Relaxed structures from a DFT study of an O vacancy near the interface of Hf0.5Zr0.5O2/SiO2 on Si(001)

They can include metastable forms and reference structures, such as a clean host or a free molecule. Learned potentials proposed many of the starting structures, and made any amorphous part.

A periodic cell (H8Hf34O259Si244Zr32), relaxed in HSE06:
577
Lattice="10.8885 10.8885 0 -10.8885 10.8885 0 1.0861 -0.355 38.0228" pbc="T T T"
Si 1.977 7.095 0.034
O -8.021 13.578 0.135
O -2.57 8.113 0.215
O 2.855 13.611 0.154
O -2.555 18.994 0.211
Si -1.426 9.267 0.268
Si -6.862 14.723 0.281
Si 4.032 14.734 0.29
Si -1.417 20.151 0.268
Si 1.599 1.706 0.417
Si -6.778 9.382 0.429
Si 4.147 9.398 0.383
Si 1.601 12.606 0.415
Si 2.012 17.936 0.378
Si -3.683 6.969 0.503
Si -3.675 17.857 0.501
Si -1.715 3.559 0.611
Si -3.378 12.683 0.579
Si 7.503 12.673 0.579
Si -1.705 14.458 0.618
Si 2.934 5.503 1.537
Si 0.289 8.129 1.459
Si 0.249 19.03 1.548
Si -8.057 10.93 1.626
Si 2.838 10.922 1.595
Si 5.638 8.196 1.731
Si -2.409 10.902 1.718
Si 8.482 10.896 1.715
Si -5.218 13.665 1.655
Si 5.673 13.665 1.66
Si 3.028 16.343 1.72
Si 0.099 2.749 1.843
Si -2.571 5.378 1.794
Si -5.252 8.187 1.75
Si -2.573 16.268 1.804
Si 0.106 13.642 1.852
Si -1.074 6.798 2.947
Si 1.556 4.185 2.999
Si 4.275 6.793 3.025
Si -9.359 9.526 3.001
Si 1.527 9.517 2.957
Si -3.856 9.57 3.045
Si 7.033 9.564 3.043
Si -6.617 12.265 2.972
Si 4.27 12.254 2.964
Si -1.099 17.678 2.995
Si -6.546 6.796 3.127
Si 1.559 15.04 3.065
Si -1.106 1.286 3.187
Si -3.961 4.105 3.153
Si -1.109 12.18 3.188
Si -3.971 14.993 3.15
Si 2.92 2.762 4.336
Si -2.467 8.159 4.341
Si 2.903 8.182 4.349
Si -2.54 2.704 4.429
Si 0.216 5.49 4.406
Si -7.977 8.185 4.385
Si -5.261 10.914 4.38
Si 5.629 10.911 4.374
Si -2.546 13.596 4.43
Si 2.929 13.618 4.366
Si 0.213 16.371 4.437
Si -2.486 19.048 4.363
Si -5.243 5.462 4.53
Si 5.593 5.476 4.473
Si -10.634 10.832 4.489
Si 0.258 10.822 4.467
Si -1.152 4.095 5.75
Si 4.277 9.533 5.736
Si 1.604 1.386 5.758
Si 4.241 4.086 5.776
Si -3.821 6.835 5.783
Si 1.565 6.843 5.756
Si 7.024 6.829 5.763
Si -6.605 9.543 5.754
Si -1.15 9.492 5.776
Si 1.602 12.248 5.768
Si 6.979 12.248 5.77
Si -3.91 12.251 5.772
Si -1.162 14.978 5.764
Si 4.251 14.962 5.792
Si 1.566 17.729 5.776
Si -1.156 20.382 5.788
Si 0.212 2.732 7.114
Si -2.493 5.448 7.148
Si 2.904 5.473 7.118
Si -5.222 8.189 7.121
Si 0.206 8.154 7.148
Si 5.652 8.188 7.118
Si -7.941 10.916 7.139
Si -2.525 10.881 7.099
Si 2.948 10.898 7.141
Si 8.359 10.883 7.104
Si -5.26 13.623 7.12
Si 0.21 13.609 7.115
Si 5.636 13.614 7.131
Si -2.519 16.338 7.136
Si 2.91 16.355 7.125
Si 0.203 19.044 7.157
Si -1.174 1.364 8.459
Si -3.888 4.082 8.483
Si 1.557 4.117 8.476
Si -6.592 6.809 8.475
Si -1.145 6.806 8.524
Si 4.289 6.809 8.475
Si -9.32 9.535 8.481
Si -3.862 9.546 8.49
Si 1.568 9.526 8.484
Si 7.02 9.543 8.487
Si -1.175 12.247 8.461
Si -6.58 12.272 8.509
Si 4.309 12.261 8.51
Si -3.897 14.971 8.482
Si 1.556 14.998 8.476
Si -1.161 17.693 8.516
Si 2.948 2.787 9.826
Si -5.241 5.446 9.848
Si 5.642 5.447 9.849
Si -7.937 8.184 9.84
Si 2.949 8.18 9.847
Si 0.166 10.867 9.816
Si 11.054 10.871 9.815
Si -2.545 13.596 9.839
Si 8.347 13.597 9.843
Si 2.948 13.669 9.825
Si 0.208 5.442 9.876
Si -2.523 8.176 9.868
Si 8.359 8.176 9.866
Si -5.198 10.914 9.855
Si 5.689 10.909 9.859
Si 0.2 16.328 9.867
Si 1.557 1.381 11.062
Si 1.556 12.266 11.063
Si -1.205 4.085 11.188
Si -3.903 6.816 11.21
Si 1.583 6.821 11.209
Si 6.982 6.816 11.21
Si -6.536 9.534 11.186
Si 4.351 9.532 11.191
Si 9.701 9.54 11.25
Si -1.208 14.973 11.185
Si 1.58 17.711 11.197
Si 4.311 4.108 11.261
Si -1.185 9.539 11.254
Si -3.865 12.249 11.275
Si 7.024 12.247 11.275
Si 4.313 14.994 11.257
Si 0.171 2.655 12.426
Si -7.925 10.974 12.39
Si 2.963 10.974 12.393
Si 0.169 13.543 12.425
Si -2.554 5.464 12.566
Si 2.963 5.52 12.601
Si -5.209 8.18 12.625
Si 0.217 8.175 12.569
Si 5.679 8.179 12.628
Si -5.215 13.621 12.648
Si 5.674 13.621 12.647
Si -2.556 16.352 12.565
Si 2.961 16.408 12.592
Si 0.216 19.063 12.563
Si -2.56 10.852 12.687
Si 8.328 10.851 12.687
Si 1.528 4.045 13.7
Si -9.225 9.606 13.733
Si 1.664 9.606 13.737
Si 1.528 14.935 13.697
Si -1.162 6.819 13.921
Si -6.615 12.206 13.916
Si -1.108 12.213 13.921
Si 4.274 12.207 13.918
Si 9.781 12.213 13.921
Si -1.162 17.709 13.918
Si -6.64 6.923 14.043
Si 4.25 6.924 14.049
Si -3.881 15.014 14.02
Si 7.008 15.013 14.019
Si -3.885 9.48 14.142
Si 7.004 9.48 14.143
Si 2.619 2.523 15.062
Si 0.039 5.182 15.056
Si 2.619 13.414 15.062
Si 0.04 16.071 15.054
Si 0.559 0.188 15.154
Si -2.169 2.969 15.185
Si -7.613 8.783 15.209
Si 3.277 8.784 15.213
Si -5.793 10.406 15.216
Si 5.097 10.408 15.218
Si 0.56 11.078 15.156
Si -2.17 13.859 15.185
Si -5.036 5.77 15.315
Si 5.853 5.771 15.318
Si -2.646 7.849 15.464
Si 8.243 7.849 15.465
O 1.56 1.399 15.589
O 1.559 12.291 15.589
O -1.054 4.087 15.657
O -1.054 14.977 15.655
O -3.828 6.77 15.759
O 7.064 6.768 15.761
H 0.821 5.806 16.145
H 0.821 16.694 16.143
O 3.042 3.328 16.408
O 3.041 14.218 16.409
O -2.719 13.099 16.523
O 8.17 13.096 16.523
O 0.324 10.264 16.562
H -5.514 10.834 16.617
H 5.377 10.836 16.618
O 0.323 21.149 16.559
O 5.132 5.411 16.733
O 2.501 8.676 16.686
O 5.133 16.296 16.731
O 2.499 19.562 16.682
O -1.978 8.103 16.953
O -1.977 18.992 16.954
Si 1.296 9.383 17.535
Si 1.295 20.27 17.533
O -4.412 14.448 17.924
O 6.475 14.442 17.923
Si 2.582 3.397 17.956
O -0.845 5.943 18.005
Si -3.023 13.624 18.023
Si 7.866 13.622 18.022
Si 2.583 14.286 17.958
O -0.845 16.832 18.005
O 1.067 4.01 18.082
Si 5.315 4.657 18.141
O 1.068 14.899 18.085
Si 5.317 15.545 18.14
Si -1.094 7.532 18.201
O 0.344 8.27 18.217
Si -1.094 18.42 18.203
O 0.343 19.159 18.218
O -1.664 3.505 18.495
O -1.663 14.394 18.496
O 3.823 4.217 18.63
O -8.243 12.809 18.581
O 2.647 12.81 18.584
O 3.826 15.106 18.631
Si -0.386 4.521 18.65
O -8.917 10.28 18.697
O 1.973 10.28 18.7
Si -0.386 15.411 18.651
O -3.409 12.415 18.996
O 7.484 12.412 18.996
O -4.952 5.577 19.32
O 5.927 5.578 19.325
Si -8.832 11.664 19.537
Si 2.059 11.664 19.54
O -1.855 7.778 19.64
O -1.855 18.666 19.643
O 0.55 1.261 19.919
O 0.553 12.15 19.923
O -4.24 10.115 20.009
O 6.648 10.115 20.012
O -0.17 4.754 20.226
O -0.174 15.644 20.227
Si -3.363 11.467 20.29
Si 7.525 11.467 20.293
O -1.775 11.156 20.493
O 9.113 11.159 20.504
Si -4.51 5.223 20.84
Si -4.518 16.11 20.843
O -7.962 11.508 20.883
O 2.93 11.507 20.886
Si -0.504 1.043 21.098
O -3.062 4.583 21.123
Si -0.507 11.928 21.096
O -3.069 15.472 21.124
Si -1.674 8.02 21.239
Si -1.682 18.907 21.243
Hf -4.885 8.828 21.336
Hf 5.996 8.828 21.337
O -4.522 6.698 21.531
O 6.355 6.696 21.537
O -5.605 15.077 21.494
O 5.286 15.082 21.486
O -0.495 8.967 21.617
O -0.51 19.861 21.628
O 3.267 5.787 21.742
O -3.824 12.136 21.676
O 7.059 12.139 21.675
O 3.263 16.681 21.726
Zr -1.158 4.495 21.849
Zr -1.166 15.381 21.847
O -0.849 2.433 21.928
O -6.731 8.266 21.942
O -0.855 13.318 21.924
O 4.155 8.264 21.967
O -3.018 8.598 22.05
O -1.552 6.617 22.098
O 7.859 8.596 22.05
O -1.56 17.504 22.101
O 2.857 3.179 22.219
O 1.565 7.711 22.222
O 2.86 14.07 22.215
Si 3.897 15.289 22.249
O 1.566 18.612 22.204
Si 3.898 4.393 22.263
O 0.154 0.306 22.385
O 0.141 11.188 22.386
Si 3.031 18.107 22.431
Si 3.03 7.209 22.451
O -5.447 10.279 22.63
O 5.434 10.281 22.63
Hf -7.755 11.963 22.796
Hf 3.135 11.96 22.8
O 0.401 4.811 23.202
Zr 0.7 9.251 23.174
O 0.396 15.702 23.192
Zr 0.702 20.144 23.168
O -8.29 10.001 23.318
O 2.592 10 23.321
Zr -3.295 6.665 23.373
Zr -3.307 17.548 23.377
Hf -4.302 11.773 23.573
Hf 6.585 11.771 23.572
O -6.007 12.831 23.61
O 4.883 12.833 23.614
O 1.598 1.849 23.778
O 1.592 12.738 23.763
O 3.85 4.61 23.921
O -4.414 5.047 23.878
O 3.849 15.513 23.905
O -4.423 15.933 23.895
Hf -0.445 1.58 23.996
O -2.026 4.904 23.983
Hf -0.449 12.464 23.99
O -2.475 12.893 24.05
O 8.415 12.894 24.047
O -2.033 15.789 23.981
O 3.351 7.222 24.12
O -5.002 7.636 24.107
O 5.881 7.631 24.12
O 3.352 18.123 24.101
Hf 1.848 3.853 24.245
Zr -6.441 9.229 24.182
Zr 4.446 9.225 24.185
Hf 1.85 14.744 24.227
O 0.59 7.856 24.738
O 0.585 18.747 24.724
Zr -0.455 6.051 24.797
O -2.158 7.468 24.844
O -0.251 10.663 24.806
O 10.64 10.667 24.805
Zr -0.46 16.939 24.787
O -2.166 18.356 24.841
O 6.245 10.188 24.948
O -4.643 10.191 24.952
Hf 5.046 16.839 25.049
Hf 5.037 5.948 25.071
O -7.174 11.234 25.141
O 3.715 11.231 25.139
Zr -3.378 14.532 25.087
Zr 7.512 14.533 25.078
O 0.122 3.088 25.329
O 0.118 13.978 25.314
O 1.391 5.503 25.517
O 1.389 16.395 25.502
O -4.317 12.607 25.57
O 6.575 12.603 25.57
Zr -6.353 13.108 25.771
Zr 4.539 13.105 25.775
O 2.707 3.038 25.977
O 2.709 13.922 25.951
O -5.301 14.933 26.008
O 5.589 14.935 25.988
Hf 2.158 7.333 26.098
O -7.181 8.792 26.09
O 3.706 8.789 26.095
Hf 2.154 18.231 26.074
O -4.178 6.293 26.39
O 6.702 6.297 26.398
O 3.766 6.061 26.61
O -2.252 9.769 26.598
O 8.632 9.775 26.593
O 3.763 16.953 26.574
O -1.09 6.024 26.675
O -1.095 16.909 26.665
Hf 8.309 7.601 26.85
Zr -4.045 10.656 26.821
Zr 6.837 10.658 26.818
O 1.473 0.802 26.949
Hf -2.573 7.594 26.854
Hf -0.342 10.463 26.853
Hf 10.543 10.465 26.851
O 1.472 11.686 26.934
O 1.278 20.033 26.942
O -2.897 3.768 26.976
O 1.276 9.138 26.955
Zr -7.856 10.493 26.983
Zr 3.032 10.489 26.985
O -2.899 14.662 26.984
O -0.937 1.49 27.136
O -0.943 12.376 27.131
Hf 0.945 2.742 27.244
Hf 0.934 13.625 27.219
O -6.181 11.82 27.411
O 4.716 11.803 27.407
O -4.354 8.825 27.636
O 6.532 8.828 27.637
Zr -4.382 4.944 27.96
Zr -4.391 15.838 27.968
O 1.9 6.895 28.141
O -0.921 7.93 28.134
O 1.903 17.784 28.115
O -0.919 18.826 28.111
O -3.613 12.055 28.238
O 7.278 12.054 28.238
O -0.496 3.943 28.278
O -0.493 14.829 28.27
O 2.248 3.799 28.437
O 2.254 14.67 28.392
Hf -2.009 13.416 28.465
Hf 8.88 13.416 28.463
O 4.921 14.573 28.524
Zr 3.357 5.501 28.63
O -2.855 6.184 28.618
O -5.977 14.591 28.552
Zr 3.362 16.381 28.564
O -2.857 17.081 28.613
Hf -0.922 5.881 28.844
Hf -0.925 16.771 28.825
O -5.677 6.424 28.919
O 5.215 6.43 28.945
O -0.266 10.347 28.946
O 10.624 10.35 28.941
O -8.113 9.724 28.965
O 2.778 9.72 28.968
Zr 0.824 8.53 29.075
Zr 0.826 19.42 29.061
Zr -5.285 12.802 29.271
Zr 5.614 12.794 29.273
O 0.917 12.772 29.441
O 0.921 1.898 29.468
Hf -5.1 8.349 29.47
Hf 5.787 8.358 29.475
O -3.588 14.369 29.489
O 7.308 14.375 29.489
O -5.477 10.482 29.703
O 5.415 10.485 29.714
O -7.144 12.419 29.989
O 3.744 12.408 29.966
O 0.192 6.944 30.223
O 0.185 17.837 30.2
Hf 2.361 2.991 30.332
O -1.631 12.775 30.349
O 9.256 12.774 30.348
Hf 2.361 13.864 30.281
O 2.903 15.995 30.449
O 2.901 5.115 30.522
O -3.495 8.218 30.467
O 7.392 8.225 30.468
Hf -7.263 10.38 30.598
Hf 3.622 10.381 30.602
Zr 0.001 11.391 30.667
Zr 10.891 11.391 30.666
O -1.337 15.561 30.832
O -1.302 4.67 30.855
O -6.451 8.495 30.983
O 4.435 8.5 30.994
O 0.901 9.367 30.988
O 0.895 20.26 30.975
O -5.038 13.407 31.337
O 5.856 13.405 31.333
Zr -2.965 14.15 31.493
Zr 7.937 14.148 31.494
O 1.978 0.862 31.689
O 1.974 11.758 31.679
O 1.063 14.586 31.734
O 1.084 3.684 31.812
Si -3.152 8.423 32.028
Si 7.727 8.427 32.03
Si -0.3 15.399 32.047
Si -0.279 4.508 32.084
O 3.511 14.277 32.144
O 3.517 3.393 32.199
O -3.793 4.957 32.17
Hf 0.297 7.861 32.243
O -3.812 15.844 32.181
Hf 0.284 18.761 32.229
O -1.692 7.866 32.29
O 2.414 18.111 32.342
O -1.704 18.757 32.292
O 2.427 7.205 32.396
O -3.397 9.971 32.394
O 7.48 9.974 32.4
O -0.992 11.025 32.382
O 9.889 11.02 32.378
Si -6.043 13.488 32.614
Si 4.837 13.499 32.6
Zr 2.522 16.081 32.551
Zr 2.55 5.191 32.69
O -3.073 12.612 32.719
O 7.818 12.616 32.725
O 0.353 16.712 32.704
O 0.378 5.813 32.765
O -7.659 9.847 32.776
O 3.221 9.857 32.772
O -4.352 7.615 32.86
O 6.523 7.616 32.858
Hf -6.811 7.965 33.038
Si -2.467 11.155 33.017
Si 8.417 11.155 33.019
O -6.612 12.008 32.985
O 4.269 12.019 32.977
O 4.761 16.863 33.044
O 4.753 5.981 33.096
Hf 4.086 7.987 33.059
Si -8.124 11.367 33.077
Si 2.758 11.379 33.073
O -1.106 3.607 33.187
Si -4.483 5.966 33.191
Si 6.401 5.969 33.205
O -1.1 14.494 33.167
O -5.434 14.198 33.947
O 5.433 14.214 33.938
O 0.32 8.706 34.037
O 0.313 19.614 34.02
O 1.934 0.778 34.393
O 1.932 11.682 34.39
O 2.456 16.127 34.505
O -3.678 5.846 34.602
O -2.626 10.968 34.636
O 8.259 10.966 34.638
O -3.673 16.748 34.608
O 2.551 5.316 34.68
Si -0.888 3.44 34.84
Si -0.888 14.333 34.823
O 3.455 7.75 34.938
O 3.437 18.536 34.901
O 0.645 2.891 35.171
O 0.634 13.776 35.172
O -1.608 7.456 35.344
O -2.083 13.402 35.342
O -1.604 18.357 35.344
O 3.492 2.531 35.415
O -1.245 4.905 35.407
O 3.492 13.428 35.421
O 8.817 13.387 35.361
O -1.237 15.802 35.384
Si 1.967 1.939 35.531
Si -0.125 8.146 35.471
Si 1.966 12.842 35.531
Si -5.769 13.675 35.466
Si 5.116 13.691 35.464
Si 2.468 17.379 35.529
Si -0.115 19.041 35.455
Si -2.39 6.06 35.577
O -4.677 12.461 35.621
O 6.21 12.476 35.605
Si -2.378 16.956 35.575
Si 2.529 6.611 35.686
Si -3.064 12.141 35.653
Si 7.818 12.138 35.655
O 0.963 17.897 35.822
O 0.959 7.01 35.877
O -0.102 9.245 36.694
O -5.46 14.691 36.701
O 5.438 14.692 36.711
O -0.071 20.12 36.697
O 1.881 1.243 36.988
O 1.881 12.145 36.989
O 2.89 16.802 36.988
O -3.024 6.009 37.069
O -3.006 16.889 37.068
H -5.047 9.602 37.243
H 5.912 9.675 37.243
O -2.719 11.687 37.151
O 8.146 11.678 37.156
H -0.147 3.626 37.304
H -0.146 14.526 37.309
O 4.216 7.894 37.848
O -6.779 7.9 37.98
